{"formula": "hydroxylated m-HfO2(-111) with terminal and bridging OH coverages of 2.3 and 2.3 nm⁻²", "case": "W atom (in Cl5W; bonded to 5 Cl, and to O of the surface) of reacted WCl6 (split into Cl5W (on Hf and O) and Cl (on Hf)), θ = 0.76 nm⁻²", "xc": "r2SCAN+rVV10", "remark": "other products may be lower", "shortest bond length W-Cl [Å]": 2.24, "longest bond length W-Cl [Å]": 2.50, "bond length W-O (to the surface) [Å]": 1.76, "height above the adsorbate-free surface's top heavy atom [Å]": 1.9}
{"formula": "0.25 ML O(hcp)/Ru(0001)-(2×2)", "case": "W atom (bonded to 5 Cl, and to O of the surface) of intact adsorbed WCl5, θ = 0.99 nm⁻²", "xc": "r2SCAN+rVV10", "shortest bond length W-Cl [Å]": 2.30, "longest bond length W-Cl [Å]": 2.55, "bond length W-O (to the surface) [Å]": 2.01, "height above the adsorbate-free surface's top heavy atom [Å]": 1.5}